Calculated properties

| crystal | case | method | share of antisites at 1000 K by a learned potential's cluster expansion, scaled to DFT [%] | ordering energy by a learned potential's cluster expansion, scaled to DFT [meV per atom] |
|---|---|---|---|---|
| Heusler Co2NbAl | pair: Al Nb | PET-OMATPES scaled to r2SCAN, in a cluster expansion on structures that the potential relaxed and DFT didn't | 0.0 | 136 |